{"formula": "B1 gallium nitride", "case": "substitutional Li impurity at the Ga site (LiGa), 1 in 27", "xc": "r2SCAN", "substitutional energy [eV]": 1.0}